Computed values

We ran PET-OMat-S (machine-learned potential) on a Sb dopant on a Se site (Sb_Se) (next to 2 Hg and 2 Zn) in Zn2Hg2CdSe5 (F222, No. 22) (substitution level 1/15) and found that its substitutional energy is 1.49 eV.
We ran MACE-MPA-0 (machine-learned potential) on NbBa2O4 (I4/mmm, No. 139) and found that its G_Hill is 43.59 GPa, its Young's modulus (Voigt–Reuss–Hill average) is 110.6 GPa, its elastic constant C11 is 170.7 GPa, its elastic constant C12 is 35.73 GPa, its elastic constant C13 is 49.01 GPa and its elastic constant C33 is 114.6 GPa.
When the AlSb (100) surface (P4_2/mnm, No. 136) (film 11.2 angstroms in thickness) is calculated with BLYP (remark: doubtful: it includes the strain energy of another functional's geometry), the surface formation energy is 0.36 J/m2.
We ran rev-vdW-DF2 on a Rb dopant on a Ba site (Rb_Ba) (9-fold site) in Sc4Ba3O9 (R-3m, No. 166) (with 16.7% rubidium) (remark: doubtful: the moment doesn't fit the electron count, so bands are partly filled on this k-mesh) and found that its total spin moment ms of the cell is 0.754 μ_B and its max. atomic spin moment ms is 0.117 μ_B.
We ran PET-OMAD-S (machine-learned potential) on a neutral Rb vacancy in RbMg4Bi3 (P4/mmm) (32-atom cell, from the pure elements) and found that its formation energy E_f is 1.93 eV.
When Bi substituting for Al (next to 10 Al and 2 Mo) in MoAl5 (R-3c) (2.5% Bi) is calculated with LDA, the electronic density of states near the Fermi level (within about 0.4 eV) is 0.317 states/eV per atom.
When CaPdAg (Imma) is calculated with PBEsol, the compression modulus is 88 GPa.
When In substituting for Ga in Mg2Ga2Al3 (C2/m) (1 in 8) is calculated with LDA (remark: doubtful: it includes the strain energy of another functional's geometry), the substitutional energy is 0.55 eV.
When the NiIr4 (0001) surface (R-3m, No. 166) (film 10.7 angstroms in thickness) is calculated with MACE-MPA-0 (machine-learned potential), the surface formation energy is 2.61 J/m2.
We ran r2SCAN+rVV10 on the Cu2Mg5Ca (010) surface (Immm, No. 71) (film 4.1 angstroms in thickness) and found that its surface formation energy is 0.91 J/m2.
When BaAg2VSe2S2 (C2) is calculated with mBEEF (remark: doubtful: it includes the strain energy of another functional's geometry), the ΔH_mix relative to BaAg2VS4 (I222) and BaAg2VSe4 (I222) is 4.446 meV/atom.
We ran r2SCAN-L on Ga substituting for Si in Fe2Al3Si (Fd-3m) (1 in 4) and found that its substitutional energy is 0.85 eV.
When Sn3Pd12Sc (P4/mmm, No. 123) is calculated with PBEsol+DMFT, the largest screened d-shell local moment in the paramagnetic phase is 0.006 μ_B and the largest unscreened (instantaneous) d-shell local moment is 0.656 μ_B.
When AlGaInCoIr2Ti3 (Pm, No. 6) is calculated with MACE-MPA-0 (machine-learned potential), the V/N is 15.4 Å3/atom.
When TaNb2As (I-4) is calculated with PBEsol, the compression modulus is 206 GPa.
When the cubic ZrCaF6 (001) surface (film 12.8 angstroms in thickness) is calculated with WC, the IP is 9.41 eV.